Ba2NiF6, film, in (0001) orientation,, thickness: approx. 9 Å, indexing: ordered cell, substitution: Sr for outermost Ba by PBEsol+DMFT → largest lasting moment of a d shell in the paramagnet 1.924 μB, largest instantaneous moment of a d shell 1.943 μB
Zr3TaMn8 (space group Cm), Cu substituting for Mn (site 3 of 4), 1 in 24 by PBEsol+DMFT → largest lasting moment of a d shell in the paramagnet 0.905 μB, largest instantaneous moment of a d shell 2.211 μB
Ta5Si3N (space group P6_3/mcm), vanadium substituting for Ta (17-fold site), 5% V substitution by PBEsol+DMFT → largest lasting moment of a d shell in the paramagnet 0.306 μB, largest instantaneous moment of a d shell 1.891 μB
(11-20) Cs2NaFeH6 surface (space group P-3m1), t_film = 9.2 Å by PBEsol+DMFT → largest lasting moment of a d shell in the paramagnet 1.156 μB, largest instantaneous moment of a d shell 1.647 μB
FeB (space group Cmcm), Be substituting for Fe, 1 in 12 by PBEsol+DMFT → largest lasting moment of a d shell in the paramagnet 0.942 μB, largest instantaneous moment of a d shell 1.906 μB
NbFeSe2 (space group P2_1/c), freestanding sheet, layer count 1 by PBEsol+DMFT → largest lasting moment of a d shell in the paramagnet 1.667 μB, largest instantaneous moment of a d shell 2.292 μB
TiO2-II (space group Pbcn) by PBEsol+DMFT → largest lasting moment of a d shell in the paramagnet 0.021 μB, largest instantaneous moment of a d shell 1.155 μB
HfFe2Ge (space group Fm-3m) by PBEsol+DMFT → largest lasting moment of a d shell in the paramagnet 0.058 μB, largest instantaneous moment of a d shell 1.615 μB
TaV3Te8 (space group R-3m), sheet, 1 layer by PBEsol+DMFT → largest lasting moment of a d shell in the paramagnet 1.392 μB, largest instantaneous moment of a d shell 2.267 μB, mass enhancement of the quasiparticles 2.467
tetragonal Fe2B, Al substituting for B, on 1 of 8 sublattice sites by PBEsol+DMFT → largest lasting moment of a d shell in the paramagnet 1.191 μB, largest instantaneous moment of a d shell 2.086 μB
MoSi3C4 (space group Pmm2) by PBEsol+DMFT → largest lasting moment of a d shell in the paramagnet 0.371 μB, largest instantaneous moment of a d shell 1.798 μB
C14 NbCo2 by PBEsol+DMFT → largest lasting moment of a d shell in the paramagnet 0.399 μB, largest instantaneous moment of a d shell 1.766 μB
Cr2B (space group I4/mcm), O substituting for B, 25% O by PBEsol+DMFT → largest lasting moment of a d shell in the paramagnet 0.292 μB, largest instantaneous moment of a d shell 1.958 μB
Y2FeC4 (space group Ibam), neutral Fe-on-Y antisite, 28-atom cell by PBEsol+DMFT → largest lasting moment of a d shell in the paramagnet 2.249 μB, largest instantaneous moment of a d shell 2.600 μB
TaV2Si6 (space group C222) by PBEsol+DMFT → largest lasting moment of a d shell in the paramagnet 0.214 μB, largest instantaneous moment of a d shell 1.839 μB, mass enhancement of the quasiparticles 1.163
VPtGa (space group Cmcm) by PBEsol+DMFT → largest lasting moment of a d shell in the paramagnet 1.532 μB, largest instantaneous moment of a d shell 2.365 μB
CuAl2-type FeGe2, Co substituting for Ge, on 1 of 16 sublattice sites by PBEsol+DMFT → largest lasting moment of a d shell in the paramagnet 1.040 μB, largest instantaneous moment of a d shell 1.926 μB
PdSeO3 (space group P21/m) by PBEsol+DMFT → largest lasting moment of a d shell in the paramagnet 0.028 μB, largest instantaneous moment of a d shell 0.789 μB
melilite Sr2CoGe2O7 by PBEsol+DMFT → largest lasting moment of a d shell in the paramagnet 2.871 μB, largest instantaneous moment of a d shell 2.894 μB
ThCr2Si2-type ErFe2Ge2 by PBEsol+DMFT → largest lasting moment of a d shell in the paramagnet 0.692 μB, largest instantaneous moment of a d shell 1.860 μB, mass enhancement of the quasiparticles 1.767
TiFe2Ir (space group F-43m) by PBEsol+DMFT → largest lasting moment of a d shell in the paramagnet 2.635 μB, largest instantaneous moment of a d shell 2.841 μB
Fe2Co2Ge, film, in (0001) orientation,, thickness: approx. 12 Å, indexing: ordered cell, substitution: Ni for outermost Fe by PBEsol+DMFT → largest lasting moment of a d shell in the paramagnet 2.110 μB, largest instantaneous moment of a d shell 2.486 μB
ZnNi2Se4 (space group I41/amd), neutral Zn vacancy, 28-atom cell by PBEsol+DMFT → largest lasting moment of a d shell in the paramagnet 0.246 μB, largest instantaneous moment of a d shell 1.119 μB
TiFeCoSn (space group F-43m) by PBEsol+DMFT → largest lasting moment of a d shell in the paramagnet 0.774 μB, largest instantaneous moment of a d shell 1.797 μB
Sc3NiZn2 (space group Cmmm) by PBEsol+DMFT → largest lasting moment of a d shell in the paramagnet 0.059 μB, largest instantaneous moment of a d shell 1.020 μB, mass enhancement of the quasiparticles 1.047
Co2AgAl4 (space group R3m), Pt substituting for Co (3-fold site), on 1 of 8 sublattice sites by PBEsol+DMFT → largest lasting moment of a d shell in the paramagnet 0.521 μB, largest instantaneous moment of a d shell 1.485 μB
CuAl2O4 (space group I4_1/amd) by PBEsol+DMFT → largest lasting moment of a d shell in the paramagnet 0.945 μB, largest instantaneous moment of a d shell 0.975 μB
ScFeAl (space group Amm2), neutral Fe vacancy (site 1 of 3), 36-atom cell by PBEsol+DMFT → largest lasting moment of a d shell in the paramagnet 1.314 μB, largest instantaneous moment of a d shell 2.164 μB
(110) Ta5WRu4 surface (space group P4/mmm), t_film = 4.5 Å by PBEsol+DMFT → largest lasting moment of a d shell in the paramagnet 0.071 μB, largest instantaneous moment of a d shell 1.518 μB, mass enhancement of the quasiparticles 1.041
(11-20) IrCo3Ni surface (space group R3m), t_film = 3.8 Å by PBEsol+DMFT → largest lasting moment of a d shell in the paramagnet 1.425 μB, largest instantaneous moment of a d shell 1.823 μB, mass enhancement of the quasiparticles 3.074
HfZr2Cr2N5 (space group C2/m) by PBEsol+DMFT → largest lasting moment of a d shell in the paramagnet 2.341 μB, largest instantaneous moment of a d shell 2.777 μB
Zn2SiO4-II, Pd substituting for Zn, on 1 of 12 sublattice sites by PBEsol+DMFT → largest lasting moment of a d shell in the paramagnet 1.724 μB, largest instantaneous moment of a d shell 1.791 μB